Calculated properties

According to PBEsol, URuSn [P31m] has a density of states within about 0.4 eV of the Fermi level of 1.847 states/eV per atom, a spin polarisation near the Fermi level of 61.55 % and a largest spin moment on one atom of 1.364 μB.

At the GW (G₀W₀@r2SCAN) level, Cs2SnCl4Br2 [I4/mmm] shows a calculated gap between filled and empty levels of 4.689 eV.

At the r2SCAN level, Sn3Si2 [Imm2] shows a density of states within about 0.4 eV of the Fermi level of 0.066 states/eV per atom.

At the rVV10 level, copper germanate (CuGeO3) [C2/m] (remark: not the ground state) shows a lowest optical phonon at the zone centre (negative if imaginary) of 99.44 cm⁻¹.

At the SevenNet-l3i5+D3(BJ) (machine-learned potential) level, V_O^0 (next to 1 Ca, 1 In and 1 Os) in double perovskite Ca2OsInO6 (40 atoms per supercell, pure elements as reference) (remark: not the ground state) shows a defect formation energy of 3.82 eV.

At the rev-vdW-DF2 level, Rb2PdBr4Cl2(101) [I4/mmm] (11.8 Å thin film) shows a calculated band gap of 0.81 eV.

At the r2SCAN+rVV10 level, In4Sn5 [I4/mmm] (remark: doubtful) shows a density of states within about 0.4 eV of the Fermi level of 0.446 states/eV per atom.

At the PBEsol level, Na_Mg in MgMoF5 [C2/c] (substituted fraction x = 1/4) (remark: not the ground state) shows a substitution energy of 0.95 eV.

At the HSE06 level, a (100) slab of potassium trisulfide (K2S3) [Cmc21] (14.3 Å thin film) shows a surface energy of 0.23 J/m2.

At the PET-OMat-S (machine-learned potential) level, V_As^0 (next to 1 As and 3 Pt) in Pt3AuAs8 [R-3] (24 atoms per supercell, pure elements as reference) shows a defect formation energy of 2.45 eV.

According to HSE06, Pt2AuTe3(0001) [P-3m1] (15.3 Å thin film) has a work function of 5.01 eV.

At the LDA level, Ba3Cu2Si4 [C2/m] shows a volume of 23.7 Å³/atom.